Calculated properties

With DFT-r2SCAN, we obtain for an O vacancy in amorphous In-Sb oxide (In:Sb = 5:1) (mean over sites) (remark: a learned potential made the glass; probably too shallow; leaves out levels buried in the valence band, so may be too shallow; some of its traps are shallow in r2SCAN, and may ionise in a larger cell) a filled Kohn-Sham defect level relative to the conduction band minimum (charge 0) of -0.42 eV. Calculations on an O vacancy holding one H in amorphous In-Si oxide (In:Si = 5:1) (mean over 5 sites with 2 In + 1 Si around the site) with DFT-HSE06 (remark: a learned potential made the glass; not checked against measurements; leaves out levels buried in the valence band; some of its traps are shallow in r2SCAN, and may ionise in a larger cell) yield a filled Kohn-Sham defect level relative to the conduction band minimum (charge -1) of -0.55 eV. Calculations on missing oxygen atom in amorphous In-Sn-Zn oxide with In, Sn and Zn in the atomic ratio 3:1:2 (mean across sites) with DFT-r2SCAN (remark: a learned potential made the glass; probably too shallow; leaves out levels buried in the valence band, so may be too shallow; some of its traps are shallow in r2SCAN, and may ionise in a larger cell) yield a filled Kohn-Sham defect level relative to the conduction band minimum (charge 0) of -0.37 eV. With HISS, we obtain for oxygen vacancy in amorphous In–Y–O (In:Y = 5:1) (mean across sites) (remark: a learned potential made the glass; leaves out levels buried in the valence band, so may be too shallow; some of its traps are shallow in r2SCAN, and may ionise in a larger cell) a filled Kohn-Sham defect level relative to the conduction band minimum (charge 0) of -1.35 eV.